Calculated properties

[PET-MAD-S 1.6 (machine-learned potential)] triclinic ordered ZnSn0.5Si0.5Sb1.5P0.5 (P1): shear modulus (Hill average) = 30.85 GPa, Young's modulus (Hill average) = 77.65 GPa, highest zone-centre vibration of the computed cell = 399.7 cm⁻¹, energy of mixing from Zn2SnSiP4 and Zn2SnSiSb4 in the I-4 structure = 29.91 meV/atom, Poisson's ratio (Hill average) = 0.259, longitudinal speed of sound in a polycrystal = 4.274 km/s
[MACE-MPA-0 (machine-learned potential)] triclinic ordered CdAl0.75Ga0.25AsO (P1): shear modulus (Hill average) = 19.35 GPa, Young's modulus (Hill average) = 53.28 GPa, Poisson's ratio (Hill average) = 0.377, longitudinal speed of sound in a polycrystal = 4.369 km/s, transverse speed of sound in a polycrystal = 1.943 km/s, elastic Debye temperature = 242.4 K
[EAM (force field)] tetragonal Ti2ZrAl5 (I4/mmm): shear modulus (Hill average) = 12.80 GPa, Young's modulus (Hill average) = 36.34 GPa, elastic constant C11 = 90.77 GPa, elastic constant C12 = 83.08 GPa, elastic constant C13 = 65.22 GPa, elastic constant C33 = 78.42 GPa
[PET-OMat-S (machine-learned potential)] Ta2MoIr (P4/mmm): shear modulus (Hill average) = 75.21 GPa, Young's modulus (Hill average) = 204.3 GPa, elastic constant C11 = 318.1 GPa, elastic constant C12 = 229.6 GPa, elastic constant C13 = 174.9 GPa, elastic constant C33 = 367.6 GPa
[GGA-PBEsol] triclinic CaBO3 (P1): shear modulus (Hill average) = 34.72 GPa, Young's modulus (Hill average) = 88.70 GPa, Poisson's ratio (Hill average) = 0.278, longitudinal speed of sound in a polycrystal = 6.359 km/s, transverse speed of sound in a polycrystal = 3.529 km/s
[GGA-PBEsol] monoclinic BaAg2SnS2Se2 (C2): shear modulus (Hill average) = 14.53 GPa, Young's modulus (Hill average) = 38.61 GPa, Poisson's ratio (Hill average) = 0.329, longitudinal speed of sound in a polycrystal = 3.189 km/s, transverse speed of sound in a polycrystal = 1.610 km/s, elastic Debye temperature = 182.1 K
[PET-OMat-S (machine-learned potential)] CaPdAg (Imma): shear modulus (Hill average) = 28.35 GPa, Young's modulus (Hill average) = 75.46 GPa, Poisson's ratio (Hill average) = 0.331, longitudinal speed of sound in a polycrystal = 4.068 km/s, transverse speed of sound in a polycrystal = 2.045 km/s, elastic Debye temperature = 248.4 K
[GGA-PBEsol] tetragonal Ba2Zn2AsSbF2 (P4mm): shear modulus (Hill average) = 23.52 GPa, Young's modulus (Hill average) = 61.15 GPa, elastic constant C11 = 98.22 GPa, elastic constant C12 = 31.16 GPa, elastic constant C13 = 36.78 GPa, elastic constant C33 = 62.07 GPa
[PET-OMat-S (machine-learned potential)] hexagonal CaRh3SnGe (P-6m2): shear modulus (Hill average) = 52.73 GPa, Young's modulus (Hill average) = 137.5 GPa, elastic constant C11 = 154.7 GPa, elastic constant C12 = 71.00 GPa, elastic constant C13 = 97.65 GPa, elastic constant C33 = 259.7 GPa
[SevenNet-0 (machine-learned potential)] tetragonal BaVNiP2 (I-4m2): shear modulus (Hill average) = 32.30 GPa, Young's modulus (Hill average) = 86.05 GPa, elastic constant C11 = 128.2 GPa, elastic constant C12 = 73.14 GPa, elastic constant C13 = 66.10 GPa, elastic constant C33 = 107.0 GPa
[EAM (force field)] Ta2MoNi (P4/mmm): shear modulus (Hill average) = 66.78 GPa, Young's modulus (Hill average) = 177.9 GPa, elastic constant C11 = 229.4 GPa, elastic constant C12 = 150.9 GPa, elastic constant C13 = 145.0 GPa, elastic constant C33 = 245.7 GPa
[DFT-LDA] Cs3Li3Sb2 (R-3m): shear modulus (Hill average) = 5.28 GPa, Young's modulus (Hill average) = 14.19 GPa, elastic constant C11 = 25.16 GPa, elastic constant C12 = 10.69 GPa, elastic constant C13 = 10.82 GPa
[PET-MAD-S 1.6 (machine-learned potential)] GaSc4N5 (I-4): shear modulus (Hill average) = 44.21 GPa, Young's modulus (Hill average) = 120.2 GPa, elastic constant C11 = 189.5 GPa, elastic constant C12 = 108.9 GPa, elastic constant C13 = 129.2 GPa, elastic constant C33 = 172.3 GPa
[PET-OMAD-S (machine-learned potential)] V5Cu (Cmmm): shear modulus (Hill average) = 47.09 GPa, Young's modulus (Hill average) = 129.3 GPa, Poisson's ratio (Hill average) = 0.374, longitudinal speed of sound in a polycrystal = 5.794 km/s, transverse speed of sound in a polycrystal = 2.603 km/s, elastic Debye temperature = 374.9 K
[PET-OMat-S+D3(BJ) (machine-learned potential)] monoclinic ordered GaTe0.25Se0.25S0.5 (Cm): shear modulus (Hill average) = 17.27 GPa, Young's modulus (Hill average) = 43.31 GPa, highest zone-centre vibration of the computed cell = 327.4 cm⁻¹, energy of mixing from Ga2SeS and Ga2TeS in the C2/m structure = 8.33 meV/atom, Poisson's ratio (Hill average) = 0.254
[r²SCAN] orthorhombic ordered Cd0.25Mg0.75O (Cmmm): shear modulus (Hill average) = 99.26 GPa, Young's modulus (Hill average) = 247.4 GPa, Poisson's ratio (Hill average) = 0.246, longitudinal speed of sound in a polycrystal = 7.674 km/s, transverse speed of sound in a polycrystal = 4.454 km/s
[PET-OMat-S (machine-learned potential)] monoclinic YAgSn2S4 (P2/m): shear modulus (Hill average) = 25.94 GPa, Young's modulus (Hill average) = 67.93 GPa, Poisson's ratio (Hill average) = 0.309, longitudinal speed of sound in a polycrystal = 4.337 km/s, transverse speed of sound in a polycrystal = 2.279 km/s, elastic Debye temperature = 265.4 K
[PET-OMAD-S+D3(BJ) (machine-learned potential)] KSbTe2 (R-3m): shear modulus (Hill average) = 18.44 GPa, Young's modulus (Hill average) = 46.88 GPa, elastic constant C11 = 60.62 GPa, elastic constant C12 = 17.58 GPa, elastic constant C13 = 24.31 GPa, elastic constant C33 = 54.00 GPa
[PET-MAD-S 1.6 (machine-learned potential)] tetragonal LiTaN2 (I-42d): shear modulus (Hill average) = 43.09 GPa, Young's modulus (Hill average) = 110.0 GPa, elastic constant C11 = 107.5 GPa, elastic constant C12 = 53.43 GPa, elastic constant C13 = 69.93 GPa, elastic constant C33 = 156.7 GPa
[rVV10] AuN2Te (P-1): shear modulus (Hill average) = 4.32 GPa, Young's modulus (Hill average) = 11.47 GPa, Poisson's ratio (Hill average) = 0.329
[MACE-MPA-0+D3(BJ) (machine-learned potential)] Ca3ZnN2O (P4/mmm): shear modulus (Hill average) = 43.52 GPa, Young's modulus (Hill average) = 111.5 GPa, elastic constant C11 = 140.6 GPa, elastic constant C12 = 47.50 GPa, elastic constant C13 = 39.51 GPa, elastic constant C33 = 246.5 GPa
[PET-OMat-S (machine-learned potential)] half-Heusler NbIrGe (F-43m): shear modulus (Hill average) = 71.17 GPa, Young's modulus (Hill average) = 189.7 GPa, elastic constant C11 = 263.8 GPa, elastic constant C12 = 152.1 GPa, elastic constant C44 = 83.70 GPa, Poisson's ratio (Hill average) = 0.333
[GGA-PBEsol] Ba4Sn2SeS7 (P1): shear modulus (Hill average) = 14.82 GPa, Young's modulus (Hill average) = 37.62 GPa, Poisson's ratio (Hill average) = 0.269, longitudinal speed of sound in a polycrystal = 3.262 km/s, transverse speed of sound in a polycrystal = 1.834 km/s, elastic Debye temperature = 197.0 K
[SevenNet-l3i5 (machine-learned potential)] tetragonal ScZrGa (P4/nmm) (remark: doubtful: it relaxed to a cell whose proportions differ from the given one's by over 8%): shear modulus (Hill average) = 20.16 GPa, Young's modulus (Hill average) = 55.60 GPa, elastic constant C11 = 99.34 GPa, elastic constant C12 = 63.17 GPa, elastic constant C13 = 70.43 GPa, elastic constant C33 = 83.26 GPa